Within PBEsol, the (100) surface plane of orthorhombic Sn2CGe (Pmn2_1) (film thickness 5.8 Å) is found to have a work function of 4.42 eV.
Within PBEsol, marcasite-type NiAs2 (remark: doubtful: it includes the strain energy of another functional's geometry) is found to have a formation energy of -0.29 eV/atom.
orthorhombic Ta2NbGe6 (C222) was studied in PW91, where its density of states at the Fermi level equals 0.435 states/eV per atom.
The (010) surface of Al2GeSiO7 (Cm) (11.8 Å film) was studied in PBE+D3(BJ) (remark: doubtful: it includes the strain energy of another functional's geometry), where its surface energy equals 1.86 J/m2.
Within PBEsol, cobalt on the chromium site in spinel CdCr2S4 (Fd-3m) (25% Co doping) is found to have a lattice constant a of 10.05 Å, a mean distance from the doped site to its 6 nearest neighbours of 2.280 Å and a change in volume per atom of -3.106 %.
The (100) surface plane of orthorhombic ZrNiSi2 (Pmn2_1) (film thickness 5.8 Å) was studied in PBEsol, where its mean distance to the nearest neighbour equals 2.427 Å, its distance between the film's outermost nuclei equals 4.121 Å and its shortest distance between two atoms equals 2.280 Å.
Within rev-vdW-DF2, monoclinic Hf5ZrN6 (C2/m) (remark: doubtful: it includes the strain energy of another functional's geometry) is found to have a formation energy of -2.02 eV/atom.
Within PBEsol, MgCdSe2 (I-42d) is found to have a density of 4.506 g/cm³, a mean distance to the nearest neighbour of 2.585 Å, a lattice constant a of 6.001 Å, a lattice constant c of 12.06 Å and a mean distance from Se to its 4 nearest neighbours of 2.603 Å.
The (11-20) surface of Ca2SeTe (R3m) (4.7 Å film) was studied in HSE06@PBE, where its electron affinity equals 2.55 eV.
Within PBE, Sb substituting for Ge in PbGeCSi (P3m1) (25% Sb) is found to have a density of states within about 0.4 eV of the Fermi level of 0.281 states/eV per atom.
Within rVV10, the (100) surface plane of FeB-type HfSi (Pnma) (film thickness 17.1 Å) is found to have a work function of 3.23 eV.
Within CHGNet 0.3.0+D3(BJ) (machine-learned potential), the (010) surface of MgCdZn2O4 (Amm2) (12.0 Å film) is found to have a surface energy of 2.00 J/m2.
The (10-10) surface plane of wurtzite ZnSe (P6_3mc) (film thickness 10.5 Å) was studied in HSE06+D3(BJ), where its ionization energy equals 6.32 eV. When ZnSe (phase not stated) is measured, the ionisation energy is 6.82 eV (photothreshold).
A neutral boron interstitial defect in B20 AuBe (cell size N_atoms = 32) was studied in r²SCAN, where its density of states within about 0.4 eV of the Fermi level equals 0.140 states/eV per atom.
The (111) surface of L12 LaPd3 (Pm-3m) (9.6 Å film) was studied in r²SCAN, where its density of states within about 0.2 eV of the Fermi level equals 0.343 states/eV per atom.
orthorhombic ordered Sc0.5Al0.5N (Pmmn) was studied in revPBE, where its calculated band gap equals 0.89 eV.